Computed values

Formula	Space group	System	Theory	Remark	Result
Zn<sub>2</sub>Sn<sub>2</sub>Se<sub>3</sub>Te	No. 99	-	DFT (PBEsol)	-	mean density of states in a window of roughly ±0.2 eV centred on E<sub>F</sub> 0.192 states/eV per atom
Mo2NbGe2	P4/mbm	-	DFT (PBEsol)	doubtful	mean density of states in a window of roughly ±0.2 eV centred on E<sub>F</sub> 0.840 states/eV per atom
YAg<sub>2</sub>Ga<sub>2</sub>	No. 139	at 2.5 GPa	DFT (PBEsol)	-	mean density of states in a window of roughly ±0.2 eV centred on E<sub>F</sub> 0.523 states/eV per atom
YZn<sub>4</sub>Ga	No. 65	-	DFT (PBEsol)	-	mean density of states in a window of roughly ±0.2 eV centred on E<sub>F</sub> 0.265 states/eV per atom; Hill shear modulus 49.83 GPa; Hill-averaged Young's modulus 125.6 GPa; isotropic Poisson ratio (VRH) 0.261; polycrystalline longitudinal elastic wave velocity v<sub>l</sub> 4.684 km s⁻¹; isotropic aggregate V<sub>S</sub> 2.665 km s⁻¹
Cu5S	C2/m	-	WC	-	mean density of states in a window of roughly ±0.2 eV centred on E<sub>F</sub> 0.333 states/eV per atom
Sc<sub>2</sub>CoAl<sub>4</sub>Ge<sub>2</sub>	No. 139	-3.6% biaxial strain in the (100) plane	AM05	-	mean density of states in a window of roughly ±0.2 eV centred on E<sub>F</sub> 0.283 states/eV per atom
MnAl<sub>2</sub>Ge	No. 63	-1.5% biaxial strain in the (010) plane	r2SCAN meta-GGA	-	mean density of states in a window of roughly ±0.2 eV centred on E<sub>F</sub> 0.199 states/eV per atom; spin polarization ratio near the Fermi energy 35.38 %; maximum local spin moment 1.062 Bohr magnetons
Ba<sub>3</sub>Ga<sub>2</sub>Ge<sub>2</sub>	No. 71	+2.4% biaxial strain in the (001) plane, other dimensions held	DFT (PBEsol)	-	mean density of states in a window of roughly ±0.2 eV centred on E<sub>F</sub> 0.402 states/eV per atom; E<sub>strain</sub> 9.145 meV per atom; average in-plane stress (tensile positive) 1.953 GPa
IrCo	Pm-3m	-	r2SCAN meta-GGA	not the ground state	mean density of states in a window of roughly ±0.2 eV centred on E<sub>F</sub> 0.633 states/eV per atom; average Fermi velocity 5.571 10⁵ m/s; spin polarization ratio near the Fermi energy -59.28 %; Hill shear modulus 97.02 GPa; Hill-averaged Young's modulus 258.4 GPa; C11 310.0 GPa
CaY<sub>2</sub>Pt<sub>3</sub>	No. 123	-	N12	-	mean density of states in a window of roughly ±0.2 eV centred on E<sub>F</sub> 0.473 states/eV per atom
Ru<sub>2</sub>CuAl<sub>6</sub>	No. 12	at 10 GPa	WC	-	mean density of states in a window of roughly ±0.2 eV centred on E<sub>F</sub> 0.195 states/eV per atom
MnPd<sub>3</sub>PtNi<sub>3</sub>	No. 115	-	DFT-LDA	doubtful	mean density of states in a window of roughly ±0.2 eV centred on E<sub>F</sub> 1.451 states/eV per atom; spin polarization ratio near the Fermi energy -15.48 %; maximum local spin moment 3.115 Bohr magnetons
Sr3Zn2Sn2	Immm	-3% biaxial strain in the (001) plane	DFT (PBEsol)	-	mean density of states in a window of roughly ±0.2 eV centred on E<sub>F</sub> 0.650 states/eV per atom; E<sub>strain</sub> 13.11 meV per atom; average in-plane stress (tensile positive) -2.155 GPa
Sn<sub>3</sub>Se<sub>4</sub>Te<sub>2</sub>	No. 156	on the lattice of Mo3Se4Te2	r2SCAN+D3(BJ)	-	mean density of states in a window of roughly ±0.2 eV centred on E<sub>F</sub> 0.518 states/eV per atom
SnWS2Se2	Pm	at 4 GPa	DFT-LDA	-	mean density of states in a window of roughly ±0.2 eV centred on E<sub>F</sub> 0.282 states/eV per atom
WTi<sub>8</sub>	No. 139	-	r2SCAN meta-GGA	-	mean density of states in a window of roughly ±0.2 eV centred on E<sub>F</sub> 1.894 states/eV per atom
TiCo<sub>2</sub>NiAl<sub>2</sub>	No. 38	-	r2SCAN meta-GGA	-	mean density of states in a window of roughly ±0.2 eV centred on E<sub>F</sub> 0.668 states/eV per atom
MnSnGe	No. 107	-	r2SCAN meta-GGA	-	mean density of states in a window of roughly ±0.2 eV centred on E<sub>F</sub> 0.475 states/eV per atom; average Fermi velocity 7.369 10⁵ m/s; spin polarization ratio near the Fermi energy -5.72 %; maximum local spin moment 3.480 Bohr magnetons
HfGe	No. 194	-	TPSS	-	mean density of states in a window of roughly ±0.2 eV centred on E<sub>F</sub> 0.360 states/eV per atom; average Fermi velocity 5.054 10⁵ m/s
fcc titanium	-	-	r2SCAN meta-GGA	-	mean density of states in a window of roughly ±0.2 eV centred on E<sub>F</sub> 1.561 states/eV per atom; average Fermi velocity 3.483 10⁵ m/s
Rh<sub>4</sub>NiCu	No. 156	-2.4% uniaxial strain along [0001]	DFT (PBEsol)	-	mean density of states in a window of roughly ±0.2 eV centred on E<sub>F</sub> 1.509 states/eV per atom; spin polarization ratio near the Fermi energy -2.29 %; maximum local spin moment 0.667 Bohr magnetons; E<sub>strain</sub> 7.244 meV per atom; applied uniaxial stress (σ > 0 for tension) -7.486 GPa
CaPdAu	No. 74	on the lattice of CaPdCu	HISS	-	mean density of states in a window of roughly ±0.2 eV centred on E<sub>F</sub> 0.211 states/eV per atom
VMnCo<sub>6</sub>	No. 187	-	WC	-	mean density of states in a window of roughly ±0.2 eV centred on E<sub>F</sub> 1.248 states/eV per atom
Nb2GaC MAX phase	P63/mmc	-1% uniaxial strain along [0001]	HSE06 hybrid DFT	-	mean density of states in a window of roughly ±0.2 eV centred on E<sub>F</sub> 0.348 states/eV per atom; E<sub>strain</sub> 1.090 meV per atom; applied uniaxial stress (σ > 0 for tension) -1.874 GPa